Compound  Symmetry  Case  Functional  Remark  Result
amorphous In-Ga-Zn oxide (In:Ga:Zn = 5:1:6)  -  O atom (neighbours Ga at 2.07 Å (which has 4 O), In at 2.16 Å (4 O), In at 2.18 Å (5 O), Zn at 2.18 Å (5 O); 2.15 Å from the defect) at an O vacancy (charge 0; the missing O was bonded to 2 In and 1 Ga; nearest metals In at 1.6 Å, Ga at 1.7 Å, In at 2.4 Å, Zn at 3.3 Å and In at 3.6 Å)  r2SCAN with half a core hole  such values missed their lab check; a learned potential made the glass; it may ionize in a larger cell  O K-edge XAS onset shift vs. the same atom in the defect-free structure -0.26 eV; change in oxygen K-edge X-ray absorption centroid energy from that of the same atom without the defect -0.60 eV
first-order saddle point on the gas-phase ligand-exchange pathway from WOF$_{4}$ + Al(C$_{2}$H$_{5}$)$_{3}$ to WO(C$_{2}$H$_{5}$)F$_{3}$ + Al(C$_{2}$H$_{5}$)$_{2}$F  -  singlet pathway, elementary step 1 of 2  ωB97X-D3(BJ)  -  W-F internuclear distance for the bond broken in going from reactants to products 1.93 angstrom; W–F Mayer BO (bond cleaved in the reaction) 0.70; Al-C internuclear distance for the bond broken in going from reactants to products 1.99 angstrom; Al–C Mayer BO (bond cleaved in the reaction) 0.95; distance between the W and C atoms that become bonded in the reaction 3.35 angstrom; Mayer bond order of the W–C bond formed in the reaction 0.08
outward diffusion of N at the Si/Ti-terminated TiSi(210) surface  -  axes b < c < a, 1.0 N atoms/nm², from its most stable site 2.15 to 4.3 Å deep to that up to 2.15 Å deep  rev-vdW-DF2  not checked against measurements  E$_{a}$ (overall, without ZPE) 0.81 eV; zero-point vibrational energy (ZPVE) correction to the barrier height -0.01 eV; rate prefactor ν at 300 °C 4.7e+12 s⁻¹
dissociation of adsorbed N$_{2}$H$_{4}$ into 2 adsorbed NH$_{2}$ on Ir(111) at a Cp precoverage of 1.9 nm⁻²  -  slab cell with a surface area of 1.61 nm²  harmonic transition-state theory on rev-vdW-DF2  this method missed its lab check on clean surfaces' barriers; the layer has a lower arrangement that the search missed  log10 of the rate constant of the forward reaction in s⁻¹ at 200 °C 8.7; log10 of the rate constant of the forward reaction in s⁻¹ at 300 °C 9.3; log10 of the rate constant of the forward reaction in s⁻¹ at 400 °C 9.7
the first intermediate in the aqueous cleavage of the Ga-O bond of Ga(OH)2(H2O)-OSi(OH)3 (a cluster model of a silicate of Ga) by HF  -  3 further explicit waters, etchant at 1 mol/L, a path on which the metal first binds the new group; at this point: with the bond whole and a new group other than water on the metal  ωB97M-V/SMD//B3LYP-D4  -  bond order (Wiberg) of the Ga–O linkage to the departing fragment 0.65; q$_{IAO}$(central Ga) 1.44 e; IAO-derived partial atomic charge on the O being displaced -1.02 e; Wiberg bond index (WBI) for the new Ga-F bond 0.59
B$_{2}$H$_{6}$ on unpassivated GaN(10$\bar{1}$0)  -  coverage 1.01 per nm², reacted: 1 of its B on 1 N, 1 of its H on 1 Ga, rearranged, and in the adsorbate 1 B-H bond opened  RPBE-D3//r2SCAN+rVV10  not checked against measurements; other products may be lower  reactive adsorption energy E$_{ads}$ vs. gas-phase adsorbate (more negative = stronger binding) -1.82 eV
hexagonal lanthanum oxide  #164  oxygen–hafnium defect pair (O$_\text{i}$–Hf$_\text{La}$), charge 0, spin 1/2, about Cs symmetry, nucleus: O with 1 Hf at 2.02 Å, 1 O at 2.13 Å and 2 La at 2.47 Å, part of the defect, 2.13 Å from the atom with the most spin  DFT-HSE06  this charge is never the stable one  a$_{iso}$(¹⁷O) -77.9 MHz; axial component of the ¹⁷O hyperfine tensor, (A∥ − A$_{iso}$)/2 -73.6 MHz; ¹⁷O C$_{Q}$ -7.96 MHz; asymmetry of the EFG tensor 0.04; ∫(ρ↑ − ρ↓) dV over the atom's Voronoi cell 0.465 electrons; s-orbital spin population in the atom's PAW sphere 0.012 electrons
C  Fd-3m  Co on C's site, charge -2, spin 3/2, about Td symmetry, nucleus: C with 4 C at 1.52 to 1.55 Å, 3.92 Å from the atom with the most spin, mean of 12 alike  DD-PBE0 on HSE06 geometries  -  carbon-13 contact hyperfine coupling 8.23 MHz; ¹³C anisotropic hyperfine parameter b (A∥ = a + 2b) 0.78 MHz; ∫(ρ↑ − ρ↓) dV over the atom's Voronoi cell 0.017 electrons
hydroxylated HfO$_{2}$($\bar{1}$11) of the monoclinic phase, with 2.3 terminal and 2.3 bridging OH groups per nm²  -  reaction O-H* + SiBr4 → O-SiBr3* + HBr (first ligand exchange), A$_{cell}$ = 1.31 nm²  r2SCAN+rVV10  -  saddle-point distance R(H···Br) of the bond formed in the reaction 2.06 angstrom; saddle-point distance R(Si···O) of the bond formed in the reaction 1.74 angstrom; TS bond length of the scissile O-H bond 1.00 angstrom; TS bond length of the scissile Si-Br bond 2.60 angstrom
bare Cu(100)  -  O atom (bonded to 4 Cu of the surface) of adsorbed atomic O, coverage 0.99 per nm²  PBEsol ΔSCF on r2SCAN+rVV10 geometries  not checked against measurements  XPS chemical shift of O 1s vs. O bonded to 2 H in H$_{2}$O(g) (adsorbate-free surface work function added) -5.63 eV
amorphous In-Zn oxide (In:Zn = 2:1)  -  O atom (bonded to 3 In at 2.08 to 2.14 Å), defect-free, quenched sample 4  LAK on r2SCAN geometries  such values missed their lab check; a learned potential made the glass  nuclear quadrupole coupling constant C_Q of ¹⁷O 4.96 MHz
a 4-atom Ir cluster on hydroxylated α-Al2O3(0001), with 15.3 bridging OH per nm²  -  lowest form found, unreacted with the surface  DFT-PBEsol  the same calculation in r2SCAN+rVV10 missed its lab check; the intact adatom is only metastable  E$_{b}$/n relative to isolated adatoms (positive = attractive) 3.00 eV; adatom detachment energy (one atom, final state an isolated adatom) 4.67 eV
interstitial H near the SiO$_{2}$/Si(001) interface with 1.5% in-plane biaxial compression  -  1.4 Å into the amorphous SiO2 from interface 1, bonded to 1 Si at charge +1, bonded to 1 O at charge -1, Fermi level at the VBM of Si, against H2 molecules  DFT-HSE06  one site in one model; not checked against measurements  formation energy for a defect charge of +1 -0.61 eV
otherwise adsorbate-free GaP(110)  -  reaction AsH2* + H* → AsH* + H2(g) (elimination from an adsorbed fragment; the group's H leaves with the other site's H) at two bonded surface atoms (Ga-AsH2 and P-H), A$_{cell}$ = 1.25 nm²  transition-state theory on RPBE//r2SCAN+rVV10  not checked against measurements; a lower path may exist  base-10 logarithm of the rate constant in s⁻¹ for crossing the activation barrier at 400 °C -0.2; base-10 logarithm of the rate constant in s⁻¹ for crossing the activation barrier at 550 °C 2.1; base-10 logarithm of the rate constant in s⁻¹ for crossing the activation barrier at 700 °C 3.7
reaction 2 NiCp2(g) + 3 [Al(CH3)2Cl]2(g) + 31/6 H2(g) → Ni2Al3(s) + 3 Al(CH3)Cl2(g) + 4 CpH(g) + 2/3 C2H4(g) + 23/3 CH4(g)  -  -  RPBE//rev-vdW-DF2  this method missed its lab check, putting depositions too far uphill  ZPE-uncorrected reaction energy (electronic energies only) -6.23 eV; reaction free energy at 200 °C with each gas at 1 bar -8.87 eV; reaction free energy at 300 °C with each gas at 1 bar -9.54 eV; reaction free energy at 400 °C with each gas at 1 bar -10.16 eV
the aqueous equilibrium [Rh(H2O)6]³⁺ + C6H4N3⁻ ⇌ [Rh(C6H5N3)(OH)(H2O)4]²⁺ + H2O  -  ligand, in any protonation state: benzotriazole  r2SCAN-D4/SMD//B3LYP-D4 with 12 explicit outer waters  the same calculation in ωB97M-V/SMD missed its lab check; the method's mean absolute error on like measurements is 2.9 log units  base-10 logarithm of the binding constant K at 25 °C 14.4
amorphous GeSe$_{2}$ network  -  one triplet O2 molecule, diffusion bottleneck in a single cell, its center 2.12 Å from the closest atom of the guest-free glass, closest contact d(O–Se) = 2.76 Å  r2SCAN+rVV10  a learned potential made the glass; the search can miss sites where the gas takes an electron or reacts; the top is approximate, as no saddle converged  jump length across the barrier 2.3 angstrom; maximum displacement of any glass atom between the initial and final states of the hop 0.8 angstrom; barrier height of that single hop above the higher of its two minima, at coarser numerical settings 0.02 eV; E$_{m}$ of that single hop from its lower-energy site (coarser settings) 0.07 eV
a-GaZnO (Ga:Zn = 1:1)  -  H atom (of a hydroxyl; nearest O at 1.028 and 1.54 Å; its O has Zn at 1.99 Å (which has 4 O), Zn at 2.01 Å (4 O), Zn at 2.04 Å (4 O)) at interstitial H (charge -1; as a hydroxyl; nearest metals Zn at 2.2 Å, Zn at 2.3 Å, Zn at 2.4 Å, Zn at 2.5 Å and Zn at 2.8 Å)  DFT-r2SCAN  such values missed their lab check, which had only other elements; a learned potential made the glass; metals trap two of the electrons; includes a lasting rearrangement of the glass  C_Q (e²qQ/h) of ²H 0.138 MHz; asymmetry η$_{Q}$ of the quadrupole coupling tensor 0.09
MoCp(CO)2(NO) adsorbed on Mo(110) precovered with 6.8 O per nm²  -  slab cell with a surface area of 1.75 nm²  r2SCAN+rVV10//rev-vdW-DF2  the same calculation in rev-vdW-DF2 missed its lab check on clean surfaces; an adsorbed state may be short-lived  E$_{ads}$ (negative if bound) -6.05 eV
Cl occupying the oxygen site in underdense a-InGaZnO$_{4}$ (ρ = 5.53 g cm⁻³)  -  where the host O had bonds of 1.86 Å to Ga, 1.96 Å to Zn and 2.11 Å to In  DD-PBE0  a learned potential made the glass; not checked against measurements; one site in one model  Fermi level, counted upwards from the conduction band minimum, at which the ion takes two electrons and parts into a neutral O vacancy and a distant ion (charge +1) 0.18 eV
wurtzite aluminum nitride  -  magnesium–boron defect pair (Mg$_\text{Al}$–B$_\text{Al}$), Cs-symmetric defect, net charge 0  DFT-r2SCAN  -  smallest bond length r(B–N) at the defect centre 1.471 angstrom; total spin magnetic moment 1 μB
a single Pt adatom on Ge(100)-(2×1), with one H on each dimer atom  -  -  r2SCAN+rVV10  this method missed its lab check on metal adatoms; a lower site may have been missed; one such structure, met by chance  adsorption energy from the free atom, once it has entered or rearranged the surface -5.016 eV
single Mo adatom at an A step (with a square microfacet) of fcc Co(111)  -  -  transition-state theory on RPBE  the same calculation in r2SCAN+rVV10 missed its lab check on barriers; the adatom is metastable, as it's lower once it enters or rearranges the surface; functionals disagree on its spin  hop frequency per pathway for crossing the descending step at 25 °C 0.16 s⁻¹; hop frequency per pathway for crossing the descending step at 100 °C 80 s⁻¹; hop frequency per pathway for crossing the descending step at 250 °C 98000 s⁻¹; hop frequency per pathway for crossing the descending step at 400 °C 5.1e+06 s⁻¹
Si₂Ge≡Ge• centre near the SiO$_{2}$/relaxed Si$_{0.75}$Ge$_{0.25}$(001) interface  -  0.9 Å into the Si0.75Ge0.25 from interface 1, total charge 0, reaction: Ge• + H2O → Ge-OH + H  r2SCAN + transition-state theory with a kT/h prefactor  one path at one site in one model; the released atom ends up bonded, not free; not checked against measurements  lg(k$_{f}$/s⁻¹), ZPE-corrected, at 125 °C 5.6; lg(k$_{f}$/s⁻¹), ZPE-corrected, at 400 °C 8.8; log10 k$_{r}$ (s⁻¹, ZPE-corrected, T = 125 °C) 5.1; log10 k$_{r}$ (s⁻¹, ZPE-corrected, T = 400 °C) 8.5
Al$_{5}$W  #182  vacancy–carbon defect pair (V$_\text{Al}$–C$_\text{i}$), V_Al on Wyckoff 6g  DFT-PBEsol  not checked against measurements  defect formation energy relative to the lowest-energy C site at the Al-rich limit where a native defect becomes spontaneous 1.18 eV; defect formation energy relative to the lowest-energy C site at the W-rich limit where a native defect becomes spontaneous 0.69 eV; formation energy relative to the most stable C site, at the midpoint of the chemical potential range 0.93 eV
HfSiO$_{4}$ (hafnium silicate)  #141  aluminum–aluminum defect pair (Al$_\text{Si}$–Al$_\text{Si}$), charge -1, spin 1/2, about Cs symmetry, nucleus: Hf with 8 O at 2.09 to 2.33 Å, 2.33 Å from the atom with the most spin  r2SCAN on HSE06 geometries  this charge is never the stable one; the isotropic part lacks core polarization  ¹⁷⁷Hf Fermi contact hyperfine interaction -9.41 MHz; dipolar ¹⁷⁷Hf hyperfine coupling constant T (A∥ = a$_{iso}$ + 2T) -0.46 MHz
an extra Mo atom in amorphous La2Si2O7  -  charge +4, mean over cells  HSE06 on r2SCAN geometries  not checked against measurements; a learned potential made the glass; a saddle is unconfirmed; a lower path may be missing  effective migration barrier over 10 Å, measured from the lowest site 6.08 eV
reaction in water in which H$_{2}$SO$_{5}$ oxidizes the Si–H bond of SiH$_{2}$(SiH$_{3}$)–H (a molecular model of silicon)  -  3 more explicit waters, c(etchant) = 1 mol/L, etchant preassembled, oxidation in one step  ωB97M-V/C-PCM//B3LYP-D4  this method missed its lab check  ΔG(separated reactants → reactant complex) at 25 °C 33.6 kJ/mol; Gibbs free energy of the product complex relative to the separated reactants at 25 °C -402.1 kJ/mol
reaction Ru(dmbd)(CO)3* → Ru(CH3C(CH2)C(CH2)CH2)(CO)3* + H* on Ru(10-15) precovered with 11.8 H per nm²  -  1.69 nm² cell, dmbd: 2,3-dimethylbutadiene  RPBE//rev-vdW-DF2  an adsorbed state may be short-lived; it may split as it lands; the reactant is unbound in this method, so this means little  E$_{TS}$ − E$_{IS}$, with the adsorbed reactant as initial state 1.86 eV
α-cristobalite SiO$_{2}$(101) surface with 4.9 single silanol groups per nm²  -  band of the Si-O stretch of OH bonded to Si (mixed with the bend of OH bonded to Si; motion of the slab's own bonds; the lower in wavenumber of 2 such; one mode per cell) at the reacting site before the step O-HfCl3* + Me2NNH2 → O-HfCl2(NHNMe2)* + HCl (earlier: HfCl4 binds at O-H and loses Cl as HCl), 1.6 nm² per periodic cell  r2SCAN+rVV10  -  average length of the stretching bonds 1.627 angstrom; bond-projected interatomic force constant in Cartesian coordinates 26.7 eV/Å²; assigned motion's contribution to the vibrational band 48 %
bare wurtzite ZnO(10-10)  -  band of the antisymmetric Zn-O stretch of O bonded to Mo and three Zn (mixed with the antisymmetric Mo-O stretch of O bonded to Mo and three Zn; the higher in wavenumber of 2 such; one mode per cell) at the reacting site after the step MoO2Cl2 → MoO2Cl* + Cl*, 1.3 nm² cell  DFT-PBEsol  not checked against measurements; the product may have lower forms; less sure, as it couples to atoms that were held  IR intensity per cell from the dynamic dipole normal to the surface 0.0 km/mol
ZrSi$_{2}$ (zirconium disilicide)  #63  migration of the cobalt interstitial, cell edges c, a, b in order of increasing length  PBEsol on r2SCAN geometries  not checked against measurements  E$_{m}$ along [001] 3.63 eV; upper-bound migration barrier for diffusion in the (010) plane 3.73 eV; upper bound on the 3D migration barrier 4.99 eV; solution energy at the highest saddle point, relative to bulk Co 2.20 eV